Computed values

Crystal; Symmetry; System; Method; Work function [eV]
tetragonal AlRh₂Sc₃(101) slab; P4/mmm, #123; 12.3 Å film; PBEsol; 3.69
tetragonal Zn₄Rh₅Si(101) slab; P4/mmm, #123; 11.6 Å film; HISS; 3.94
cubic Sn₂Cu(110) slab; Fm3̄m, #225; 11.3 Å film; HSE06; 4.34
LaRhGe; P63/mmc; (11-20) surface, 4.2 Å film; HSE06; 3.79